Computed values

Task: estimate the HSE06 result for trigonal Ba1 Cs3 H9 Mg2 (P-3m1).
Answer: computed Eg^dir 3.55 eV and computed SOC-corrected band gap 3.56 eV

Task: estimate the HSE06 result for triclinic Cs1 H4 Li1 N2 O6 S2 (P-1).
Answer: computed Eg^dir 7.30 eV and computed SOC-corrected band gap 7.27 eV